Computed values

Si₂H₆ on the Si(100)-(2×1):F surface, one F on every dimer atom, coverage 0.85 per nm², reacted: split into SiH4 (unbound) and SiH2F (with F from the surface, on Si), 1 Si-Si and 1 Si-H bonds opened and 1 Si-H bond formed by r²SCAN+rVV10 (remark: not checked against measurements; other products may be lower) → energy of reactive adsorption from the gas phase, negative for exothermic adsorption -0.79 eV
Cl₂/RuAl(110), clean surface, coverage 1.00 per nm², reacted: split into 2 × Cl (on Al and Ru), 1 Cl-Cl bond opened by r²SCAN+rVV10 (remark: this method missed its lab check) → energy of reactive adsorption from the gas phase, negative for exothermic adsorption -5.12 eV
SiH₂Cl₂ adsorption complex on clean Al(111), coverage 0.91 per nm², reacted: split into SiH2Cl (on Al) and Cl (on Al), 1 Si-Cl bond opened by vdW-DF2 (remark: the same calculation in r2SCAN+rVV10 missed its lab check; the product may have another structure in this method; other products may be lower) → energy of reactive adsorption from the gas phase, negative for exothermic adsorption -0.90 eV
Si2H6 adsorbed on amorphous InGaZnO4 with 6.9 OH per nm², coverage 0.86 per nm², reacted: split into SiH4 (unbound) and SiH2 (on O), 1 Si-Si and 1 Si-H bonds opened and 1 Si-H bond formed by rev-vdW-DF2//r²SCAN+rVV10 (remark: not checked against measurements; electrons probably enter the slab's conduction band, so it's sensitive to the cell and method; one small patch, and a learned potential made the glass; the surface is metastable, as it has a lower form; other products may be lower) → energy of reactive adsorption from the gas phase, negative for exothermic adsorption -1.45 eV
N,N'-diisopropyl-N'',N''-dimethylguanidine adsorbed on α-cristobalite SiO2(101) with 4.9 single silanols per nm², coverage 0.61 per nm², reacted: C9H22N3 (with H from the surface, unbound) by RPBE-D3//r²SCAN+rVV10 (remark: the same calculation in r2SCAN+rVV10 missed its lab check; other products may be lower) → energy of reactive adsorption from the gas phase, negative for exothermic adsorption -1.43 eV
XeF₂ adsorption complex on clean Co(0001), coverage 1.19 per nm², reacted: split into Xe (unbound) and 2 × F (on Co), 2 Xe-F bonds opened by r²SCAN+rVV10 (remark: this method missed its lab check) → energy of reactive adsorption from the gas phase, negative for exothermic adsorption -6.20 eV
Hacac (enol) on bare GaN(101̄0), coverage 1.01 per nm², reacted: split into C5H7O2 (on Ga) and H (on N), 1 O-H bond opened by HSE06-D3//r²SCAN+rVV10 (remark: not checked against measurements; other products may be lower) → energy of reactive adsorption from the gas phase, negative for exothermic adsorption -3.67 eV
hexafluoroacetylacetone (enol) adsorbed on hydroxylated wurtzite ZnO(10-10), with 3.0 terminal OH, 3.0 bridging OH and 3.0 H2O per nm², coverage 0.75 per nm², reacted: split into C5HO2F6 (on Zn) and H (on O), 1 O-H bond opened by rev-vdW-DF2//r²SCAN+rVV10 (remark: not checked against measurements; other products may be lower) → energy of reactive adsorption from the gas phase, negative for exothermic adsorption -0.89 eV
H2S adsorbed on bare AlN(10-10), coverage 1.08 per nm², reacted: split into SH (on Al) and H (on N), 1 S-H bond opened by rev-vdW-DF2//r²SCAN+rVV10 (remark: not checked against measurements) → energy of reactive adsorption from the gas phase, negative for exothermic adsorption -2.70 eV
HF adsorbed on fluorinated bixbyite In2O3(111), with 3.4 bridging F per nm², coverage 0.56 per nm², reacted: split into F (on In) and H (on O), 1 F-H bond opened by RPBE-D3//r²SCAN+rVV10 (remark: not checked against measurements; other products may be lower) → energy of reactive adsorption from the gas phase, negative for exothermic adsorption -0.69 eV
GaCl₃ on a (2×2)-O overlayer at fcc hollows on Ir(111), θ_O = 1/4 ML, coverage 0.98 per nm², reacted: split into GaCl2 (on Ir) and Cl (on Ir), 1 Ga-Cl bond opened by r²SCAN+rVV10 (remark: not checked against measurements; counts from the monomer, though the vapour can be largely dimers; other products may be lower) → energy of reactive adsorption from the gas phase, negative for exothermic adsorption -2.39 eV
WCl₅ adsorption on TiN(111) carrying a complete O overlayer in the positions of the next N plane, coverage 1.08 per nm², reacted: split into WCl4 (unbound) and Cl (on Ti), 1 W-Cl bond opened by rev-vdW-DF2 (remark: not checked against measurements; an idealized termination; other products may be lower) → energy of reactive adsorption from the gas phase, negative for exothermic adsorption -0.74 eV
hexafluoroacetylacetone (enol) adsorbed on Si0.5Ge0.5(100)-(2×1), with one H on each dimer atom, coverage 0.82 per nm², reacted: C5H3O2F6 (with H from the surface, on Si) by RPBE-D3//r²SCAN+rVV10 (remark: not checked against measurements; one random arrangement of the alloy; other products may be lower) → energy of reactive adsorption from the gas phase, negative for exothermic adsorption -1.26 eV
COS adsorption complex on clean Ru(0001), coverage 0.99 per nm², reacted: split into CO (on Ru) and S (on Ru), 1 S-C bond opened by rev-vdW-DF2 (remark: the same calculation in r2SCAN+rVV10 missed its lab check; other products may be lower) → energy of reactive adsorption from the gas phase, negative for exothermic adsorption -4.07 eV
InCl3 adsorbed on bare Mo(110), coverage 0.89 per nm², reacted: split into In (on Mo) and 3 × Cl (on Mo), 3 In-Cl bonds opened by vdW-DF2 (remark: the same calculation in r2SCAN+rVV10 missed its lab check; counts from the monomer, though the vapour can be largely dimers) → energy of reactive adsorption from the gas phase, negative for exothermic adsorption -5.04 eV
ZnMe2 adsorbed on bare α-Al2O3(0001), coverage 0.73 per nm², reacted: split into ZnCH3 (on O) and CH3 (on Al), 1 Zn-C bond opened by ωB97M-V//r²SCAN+rVV10 (remark: not checked against measurements; other products may be lower) → energy of reactive adsorption from the gas phase, negative for exothermic adsorption -2.08 eV
tBuOH adsorbed on bare monoclinic HfO2(-111), coverage 0.76 per nm², reacted: split into C4H9O (on Hf) and H (on O), 1 O-H bond opened by r²SCAN+rVV10 (remark: other products may be lower) → energy of reactive adsorption from the gas phase, negative for exothermic adsorption -1.98 eV
Cl2 adsorbed on bare Cu2O(111), coverage 0.81 per nm², reacted: split into 2 × Cl (on Cu), 1 Cl-Cl bond opened by r²SCAN+rVV10 (remark: not checked against measurements; the gap nearly closes, so it's sensitive to the cell and method; distant slab atoms move, so it may depend on the cell's size; the surface is metastable, as it has a lower form) → energy of reactive adsorption from the gas phase, negative for exothermic adsorption -4.51 eV
GeH₂ adsorption complex on clean Cu(111), coverage 1.14 per nm², reacted: split into Ge (on Cu) and 2 × H (on Cu), 2 Ge-H bonds opened by RPBE (remark: the same calculation in r2SCAN+rVV10 missed its lab check; other products may be lower) → energy of reactive adsorption from the gas phase, negative for exothermic adsorption -2.10 eV
HfCp2Me2 adsorbed on bare RuO2(110), coverage 0.85 per nm², reacted: split into HfC10H10 (on O and Ru) and C2H6 (unbound), 3 Hf-C bonds opened and 1 C-C bond formed by vdW-DF2 (remark: the same calculation in r2SCAN+rVV10 missed its lab check; other products may be lower) → energy of reactive adsorption from the gas phase, negative for exothermic adsorption -5.02 eV
NH₂ adsorption complex on clean Ti(0001), coverage 0.84 per nm², reacted: split into NH (on Ti) and H (on Ti), 1 N-H bond opened by vdW-DF2 (remark: the same calculation in r2SCAN+rVV10 missed its lab check; other products may be lower) → energy of reactive adsorption from the gas phase, negative for exothermic adsorption -5.71 eV
EtSH adsorbed on bare NiSi(010), in the setting Pnma, whose b is the shortest axis, coverage 0.89 per nm², reacted: split into C2H5S (on Si) and H (on Si), 1 S-H bond opened by vdW-DF2 (remark: not checked against measurements; the thin slab distorts; the surface is metastable, as it has a lower form; other products may be lower) → energy of reactive adsorption from the gas phase, negative for exothermic adsorption -1.61 eV
H2S adsorbed on bare bixbyite Y2O3(111), coverage 0.52 per nm², reacted: split into SH (on Y) and H (on O), 1 S-H bond opened by r²SCAN+rVV10 (remark: not checked against measurements; other products may be lower) → energy of reactive adsorption from the gas phase, negative for exothermic adsorption -2.72 eV
HF adsorption on clean P4_2/mnm TiO₂(110), coverage 0.87 per nm², reacted: split into F (on Ti) and H (on O), 1 F-H bond opened by rev-vdW-DF2//r²SCAN+rVV10 (remark: not checked against measurements; depends on the slab's thickness) → energy of reactive adsorption from the gas phase, negative for exothermic adsorption -1.48 eV
adsorbed NH₂ on θ-phase TaN(0001) with every next-layer N site taken by NH, coverage 1.12 per nm², reacted: NH3 (with H from the surface, unbound) by r²SCAN+rVV10 (remark: not checked against measurements; an idealized termination; other products may be lower) → energy of reactive adsorption from the gas phase, negative for exothermic adsorption -1.83 eV
O₃/GaAs(110), clean surface, coverage 0.74 per nm², reacted: split into O2 (on As and Ga) and O (on Ga), 1 O-O bond opened by HSE06-D3//r²SCAN+rVV10 (remark: the same calculation in r2SCAN+rVV10 missed its lab check; other products may be lower) → energy of reactive adsorption from the gas phase, negative for exothermic adsorption -4.66 eV
HCl/IrO₂(110), clean surface, coverage 0.83 per nm², reacted: split into Cl (on Ir) and H (on O), 1 Cl-H bond opened by vdW-DF2 (remark: the same calculation in r2SCAN+rVV10 missed its lab check; the thin slab distorts; other products may be lower) → energy of reactive adsorption from the gas phase, negative for exothermic adsorption -2.40 eV
Pt(MeCp)Me3 adsorbed on bare Ge(100), with buckled dimers (p(2×2)), coverage 0.78 per nm², reacted: split into PtC8H13 (on Ge) and CH3 (on Ge), 1 Pt-C bond opened by rev-vdW-DF2//r²SCAN+rVV10 (remark: the same calculation in r2SCAN+rVV10 missed its lab check; other products may be lower) → energy of reactive adsorption from the gas phase, negative for exothermic adsorption -2.32 eV
SiH₃(NiPr₂) adsorption complex on clean Rh(111), coverage 1.01 per nm², reacted: split into SiC6H14N (on Rh) and 3 × H (on Rh), 3 Si-H bonds opened by rev-vdW-DF2 (remark: the same calculation in r2SCAN+rVV10 missed its lab check; other products may be lower) → energy of reactive adsorption from the gas phase, negative for exothermic adsorption -4.32 eV
H2 adsorbed on bare β-Ga2O3(010), coverage 0.73 per nm², reacted: split into H (on Ga) and H (on O), 1 H-H bond opened by HSE06-D3//r²SCAN+rVV10 (remark: the surface is metastable, as it has a lower form; other products may be lower) → energy of reactive adsorption from the gas phase, negative for exothermic adsorption -1.10 eV
Cl₂/NiAl(110), clean surface, coverage 1.08 per nm², reacted: split into 2 × Cl (on Al and Ni), 1 Cl-Cl bond opened by vdW-DF2 (remark: the same calculation in r2SCAN+rVV10 missed its lab check) → energy of reactive adsorption from the gas phase, negative for exothermic adsorption -3.71 eV
NO adsorption complex on clean Ta(110), coverage 0.81 per nm², reacted: split into N (on Ta) and O (on Ta), 1 N-O bond opened by RPBE (remark: the same calculation in r2SCAN+rVV10 missed its lab check; other products may be lower) → energy of reactive adsorption from the gas phase, negative for exothermic adsorption -8.36 eV